First-principles data

| compound | space group | theory | remark | net magnetic moment μ [μB/atom] |
|---|---|---|---|---|
| Ge4 Ir1 Pt3 Se4 | P1, no. 1 | r²SCAN+rVV10 | - | 0.00 |
| Ga7 Nd8 Ni1 O24 | P$\bar{1}$, no. 2 | r²SCAN+U | 4f moments left out; the magnetic order is undecided | 0.03 |
| Nb1 Rh6 Zr1 | P6$_{3}$/mmc, no. 194 | DFT (r2SCAN) | - | 0.00 |
| ordered CuGa$_{0.5}$Al$_{0.5}$Te$_{2}$ | I$\bar{4}$, no. 82 | hybrid DFT (HSE06) | - | 0.00 |
| Fe5Al6 | Immm | DFT (r2SCAN) | - | 0.00 |
| Al1 La1 O6 Te1 | P$\bar{3}$1c, no. 163 | hybrid DFT (HSE06) | - | 0.00 |
| B2 ScRh | - | DFT (r2SCAN) | - | 0.00 |
| Ba2 Pt3 | R$\bar{3}$m, no. 166 | DFT (r2SCAN) | - | 0.00 |